DFT results

Q: What does r2SCAN give for Nb2SrBa3O9 in P-3m1 (-1.2% uniaxial strain along [11-20])?
A: The ⟨ε⊥⟩ is 0.423 %.

Q: What does r2SCAN give for BeZnTe2 in Cm?
A: The mean atomic volume is 25.6 Å³/atom.

Task: estimate the EAM (force field) result for Ni5Pt3 in I-4m2.
Answer: lowest optical-branch frequency at the BZ center (negative for an imaginary mode) 89.42 1/cm

Q: What does SevenNet-0 (machine-learned potential) give for GaYCl6 in R-3 (on the lattice of BiGaCl6)?
A: The elastic stiffness coefficient c44 is 15.67 GPa, the Poisson's ratio (Voigt–Reuss–Hill average) is -0.009, the polycrystalline longitudinal elastic wave velocity vl is 2.961 km/s, the transverse acoustic velocity vT in polycrystalline form is 2.103 km/s and the θD from elastic constants is 225.4 K.